DFT results

crystal & space group & system & method & remark & result & experiment \\
\hline
Ti5Ta3C4 & Cm, no. 8 & - & DFT-r2SCAN & - & lattice parameter a 10.54 angstrom; unit-cell edge length b 6.127 angstrom; unit cell dimension c 6.096 angstrom & - \\
BaAuO2 & P63/mmc, no. 194 & - & DFT-PBEsol & without LO-TO splitting & highest optical phonon frequency at Γ 692 cm^-1 & - \\
BaPtGa3 & C2/c, no. 15 & Cd(Ga) defect (5-fold site), on 1 of 18 sublattice sites & DFT-r2SCAN & - & density of states within about 0.4 eV of the Fermi energy 0.441 states/eV per atom & - \\
Pt2CuAl2 & P4/mbm, no. 127 & Ir(Pt) defect, on 1 of 12 sublattice sites & DFT-PBEsol & - & density of states within about 0.4 eV of the Fermi energy 0.241 states/eV per atom & - \\
Sr3PtGa3Ge2 & P-62m, no. 189 & - & MACE-MPA-0 (machine-learned potential) & - & single-crystal elastic constant C44 36.96 GPa; VRH Poisson's ratio 0.303; polycrystalline longitudinal elastic wave velocity v_l 3.504 km s⁻¹; S-wave velocity of the polycrystalline material 1.862 km s⁻¹; Debye temperature (elastic) 215.7 K & - \\
TaNbN2 & P-3m1, no. 164 & - & optB88-vdW & - & density of states within about 0.4 eV of the Fermi energy 0.300 states/eV per atom & - \\
CsLiCd3O4 & Cm & (010) surface, 3.7 Å film & TM & - & calculated minimum direct energy gap 1.466 eV & - \\
RbIn4I5 & - & slab model of the (100) surface, parent-cubic {310} orientation, thickness of about 11 Å, with replacement of the outermost indium by lithium & DFT-HSE06 & - & ionization potential 5.0 eV & - \\
Ni3Pt3Al2 & Fmmm, no. 69 & - & EAM (force field) & doubtful: it relaxed to a cell whose proportions differ from the given one's by over 8% & B_0 173 GPa & - \\
(001) Ti2Nb2C3 surface & C2/m, no. 12 & film 15.8 angstroms in thickness & r2SCAN+SOC & doubtful: it includes the strain energy of another functional's geometry & E_surf 2.6 J/m^2 & - \\
CaCuBi & P63mc, no. 186 & Sn(Bi) defect, on 1 of 8 sublattice sites & DFT-HSE06 & - & density of states within about 0.4 eV of the Fermi energy 0.121 states/eV per atom & - \\
SnGe5Si2 & Pmm2 & neutral Sn vacancy, 32-atom cell, from the pure elements & DFT-r2SCAN & - & E_form 2.9 eV & - \\
A-type Y2O3 & P-3m1 & (10-11) surface, 22.1 Å film & SevenNet-l3i5 (machine-learned potential) & - & E_surf 1.5 J/m^2 & Y2O3 (cubic, Ia-3): mean surface energy 1.66 J/m² (surface enthalpy) \\
CdO & I4/m & (110) surface, 12.8 Å film & DFT-HSE06 & - & average distance from each atom to its closest neighbor 2.118 angstrom; separation of the film's two opposite outermost atomic planes 10.53 angstrom; closest atom–atom distance 2.092 angstrom & - \\
La4Ni3CO7 & Cmme, no. 67 & dopants close together & DFT-HSE06 & doubtful: it includes the strain energy of another functional's geometry & E_int of the pair (< 0 for attraction) -0.101 eV & - \\
(010) Ba2GeO2Te2 surface & P21/m, no. 11 & film 12.8 angstroms in thickness & DFT-HSE06 & doubtful: it includes the strain energy of another functional's geometry & E_surf 0.1 J/m^2 & - \\
InAlP2 & P-4m2, no. 115 & neutral P(In) defect, 32-atom supercell, referenced to the pure elements & DFT-PBEsol & - & E_form 2.2 eV & - \\
(110) SrCa2Al surface & P4/mmm, no. 123 & film 10.7 angstroms in thickness & DFT-HSE06 & - & WF 2.7 eV & - \\
TiPo & P63/mmc & (11-20) surface, 3.7 Å film & DFT-HSE06 & - & calculated E_gap 0.0 eV & - \\
TiFe4Zn & F-43m, no. 216 & Ag(Zn) defect, on 1 of 4 sublattice sites & optB86b-vdW & doubtful & density of states within about 0.4 eV of the Fermi energy 0.932 states/eV per atom; spin polarization near E_F -12.06 %; total spin magnetic moment of the cell 24.23 μB; highest spin moment of any atom 1.785 μB & - \\
InAl5As2Sb4 & P3m1 & Zn substituting for Al (site 3 of 5), 1 in 20 & DFT-r2SCAN & - & lattice parameter a 4.278 angstrom; unit cell dimension c 21.19 angstrom; average nearest-neighbor distance at the 4-coordinate dopant site 2.544 angstrom; volumetric strain based on volume per atom -0.344 % & - \\
CsBr2 & I4/mmm, no. 139 & - & DFT (LDA) & doubtful: it includes the strain energy of another functional's geometry & ΔH_f -1.5 eV per atom & - \\
W4Mo4Cr & Fmmm & (010) surface, 4.7 Å film & vdW-DF-C09 & - & WF 3.9 eV & - \\
Mg2HgZnTe4 & Pm, no. 6 & neutral V(Te) defect (next to 1 Hg and 3 Mg), supercell of 32 atoms & DFT-HSE06 & - & calculated largest E_g near the Fermi energy 1.804 eV; calculated electronic gap between occupied and empty levels 1.804 eV & - \\